Computed values

| formula | space group | system | theory | remark | result |
|---|---|---|---|---|---|
| PdAu | R-3m | -0.5% biaxial strain in the (0001) plane | SCAN | - | density of states N(E) averaged over approximately EF ± 0.2 eV 0.598 states/eV per atom; ⟨vF⟩ 5.511 10⁵ m/s |
| ScBP2 | C2/m | on the lattice of AlBP2 | DFT (PBEsol) | - | density of states N(E) averaged over approximately EF ± 0.2 eV 0.315 states/eV per atom |
| Cd3P2 | #224 | - | DFT (PBE) | doubtful | density of states N(E) averaged over approximately EF ± 0.2 eV 0.109 states/eV per atom |
| PdPtAsI | #156 | - | DFT (PBE) | - | density of states N(E) averaged over approximately EF ± 0.2 eV 0.595 states/eV per atom |
| W2ReMoO8 | - | sheet, +1.5% in-plane biaxial strain | DFT (PBEsol) | - | density of states N(E) averaged over approximately EF ± 0.2 eV 0.241 states/eV per atom; avg. in-plane σ2D (tension > 0) 4.388 N/m |
| Hf2CdP2 | P4mm | at 10 GPa | DFT (PBE) | - | density of states N(E) averaged over approximately EF ± 0.2 eV 0.505 states/eV per atom |
| AlB2-type YB2 | - | uniaxial strain ∥ [1-100]: +1.5% | optB88-vdW | - | density of states N(E) averaged over approximately EF ± 0.2 eV 0.308 states/eV per atom; ⟨vF⟩ 6.091 10⁵ m/s |
| AlCu | P-1 | +2% uniaxial strain along [001] | PW91 | - | density of states N(E) averaged over approximately EF ± 0.2 eV 0.220 states/eV per atom |